First-principles data

ScV7O19 (P63mc) by DD-r²SCANH -> calculated VBM–CBM gap 5.72 eV
Nd2CuInS5 (Pnma) by hybrid DFT (HSE06) (remark: 4f levels left out) -> calculated VBM–CBM gap 1.87 eV